Calculations on SiWO$_5$ in C2/c with HSE yield a calculated widest gap near the Fermi level of 3.909 eV and a calculated gap between filled and empty levels of 3.909 eV.

With LDA, we obtain for substitutional Sc on the Ca site (ScCa) (site 1 of 3) in breyite (calcium metasilicate) (1 in 6) (remark: doubtful: the moment doesn't fit the electron count, so bands are partly filled on this k-mesh) a calculated widest gap near the Fermi level of 4.827 eV and a calculated gap between filled and empty levels of 0.000 eV.

Calculations on a neutral Ba vacancy in BaSrNCl in R3m (28-atom cell) with DD-r²SCANH yield a calculated gap between filled and empty levels of 1.522 eV, a net spin moment of the cell of 2 μB and a largest spin moment on one atom of 0.662 μB.

With N12-SX, we obtain for substitutional Ge on the Cd site (GeCd) in CdCN$_2$ (cadmium cyanamide) in R$\bar{3}$m (1 in 16) a calculated widest gap near the Fermi level of 3.526 eV and a calculated gap between filled and empty levels of 3.526 eV.

With HSE, we obtain for Au$_6$AgIn$_2$Sb in Cm a density of states within about 0.4 eV of the Fermi level of 0.237 states/eV per atom.

With r²SCAN, we obtain for MnHgSe$_2$ (11$\bar{2}$0) in R$\bar{3}$m (6.7 Å film) a net magnetic moment of 0.80 μB per atom.

Calculations on Bi substituting for Sn in MoRh6Sn in P4/mmm (1 in 4) with HSE yield a density of states within about 0.4 eV of the Fermi level of 0.430 states/eV per atom.

With r²SCAN, we obtain for K$_2$PdH$_3$Cl in Amm2 a calculated band gap of 2.57 eV.

Calculations on a neutral Sn interstitial in Sn3GeSi2 in I-4m2 (30-atom cell, from the pure elements) with r²SCAN yield a formation energy of 3.36 eV.

With HISS, we obtain for Ti$_5$Ni$_7$ (10$\bar{1}$0) in P$\bar{3}$m1 (4.1 Å film) a density of states within about 0.2 eV of the Fermi level of 0.543 states/eV per atom.

Calculations on a neutral Ta-on-Nb antisite (TaNb) in ordered Ta$_{0.5}$Nb$_{0.5}$Ru$_2$Co in P4/mmm (32-atom cell, from the pure elements) with GGA-PBEsol yield a formation energy of -0.21 eV.

With PET-OMat-S (machine-learned potential), we obtain for Ce$_2$Pd$_4$CuGa$_3$ in P$\bar{4}$m2 a volume of 18.9 Å³ per atom.

With optPBE-vdW, we obtain for a thin (001)-oriented layer of Sc$_5$Bi$_4$Se (about 15 Å thick (on the ordered crystal's own axes), with Sb for the outermost Bi) a work function of 4.08 eV.

With GGA-PBEsol, we obtain for the (110) surface of Cs3BAs2 in C2/c (6.7 Å film) an electron affinity of 1.31 eV.

With mBEEF, we obtain for Nb$_3$CoRu$_2$Si$_3$ in Amm2 a density of states within about 0.4 eV of the Fermi level of 0.692 states/eV per atom.

With r²SCAN, we obtain for Ni3Cu in C2/m a volume of 10.7 Å³ per atom.

With r²SCAN, we obtain for the neutral Ag vacancy (VAg) (next to 12 Ag) in Ag$_7$Al in C2/m (32-atom cell) a density of states within about 0.4 eV of the Fermi level of 0.286 states/eV per atom.

Calculations on a two-dimensional crystal of ordered MoS$_{0.6}$Se$_{1.4}$ in Cm (2 layers) with HISS+SOC (remark: doubtful) yield an electron affinity of 4.18 eV.

With N12-SX, we obtain for substitutional In on the Ga site (InGa) in Be$_2$CuGaTe$_4$ in I$\bar{4}$2m (1 in 4) a calculated widest gap near the Fermi level of 1.589 eV and a calculated gap between filled and empty levels of 1.589 eV.

Calculations on substitutional Ga on the Al site (GaAl) in Hf$_3$RhCu$_2$Al$_3$ in P31m (1 in 9) with r²SCAN yield a density of states within about 0.4 eV of the Fermi level of 0.575 states/eV per atom.

With HSE, we obtain for substitutional In on the Ge site (InGe) in cristobalite-type germania in P4$_1$2$_1$2 (1 in 8) (remark: doubtful: it includes the strain energy of another functional's geometry) a substitution energy of 3.98 eV.

With PET-OMat-S (machine-learned potential), we obtain for a neutral Zn-on-Mo antisite (ZnMo) in MoPd$_6$Zn in P4/mmm (32-atom cell, from the pure elements) a formation energy of -1.07 eV.

With GGA-PBEsol, we obtain for Sn substituting for Nb in wolframite-type ScNbO4 in P2/c (1 in 8) a net spin moment of the cell of 0.999 μB and a largest spin moment on one atom of 0.128 μB.

Calculations on Pb substituting for Ga in Cr2GaC MAX phase in P63/mmc (25% Pb) with GGA-PBEsol yield a lattice constant a of 2.912 Å, a lattice constant c of 12.41 Å, a mean distance from the doped site to its 12 nearest neighbours of 2.899 Å and a change in volume per atom of 5.995 %.

Calculations on substitutional Li on the Zn site (LiZn) (site 2 of 4) in Cd$_2$Zn$_4$STe$_5$ in P1 (1 in 8) with HSE (remark: doubtful: it includes the strain energy of another functional's geometry) yield a substitution energy of 0.41 eV.

With r²SCAN, we obtain for the neutral Mg vacancy ($\mathrm{Vac_{Mg}}$) (site 3 of 3) in Mg$_6$VFeO$_8$ in P4/mmm (32-atom cell) a mean outward shift of the defect site's first shell of neighbours of 0.111 Å and a largest shift of a host atom of 0.149 Å.

Calculations on Ga$_3$Bi$_2$SbSe$_6$Te$_3$ in P31m with PET-OMAD-S (machine-learned potential) (remark: doubtful: it includes the strain energy of another functional's geometry) yield an energy of mixing from GaSbSe2Te and GaBiSe2Te in the P3m1 structure of -0.009 meV/atom.

Calculations on the neutral Rb vacancy (VRb) in CsRbPdSe$_2$ in Imm2 (35-atom cell, from the pure elements) with r²SCAN yield a formation energy of 2.42 eV.

Calculations on HfTa$_4$Si$_3$ in I4/mcm with r²SCAN+SOC (remark: doubtful: it includes the strain energy of another functional's geometry) yield a formation energy of -0.58 eV per atom.

With r²SCAN, we obtain for a neutral Ag interstitial in Pd2AgSn in P4/mmm (32-atom cell) (remark: doubtful: a label or description may not fit the structure that was computed) a density of states within about 0.4 eV of the Fermi level of 0.394 states/eV per atom.

With PET-MAD-S 1.6 (machine-learned potential), we obtain for ordered Cd$_{0.2}$Hg$_{0.8}$Te in I$\bar{4}$ a formation energy of -0.29 eV per atom.

Calculations on Zr$_3$GaC in Cmcm with SevenNet-l3i5 (machine-learned potential) yield a bulk modulus of 119 GPa.